Calculated properties

[rev-vdW-DF2] Se_N in free-standing monolayer h-BN (remark: depends on the cell's size; not checked against measurements): formation energy when neutral (from solid Se and N2 gas) = 5.60 eV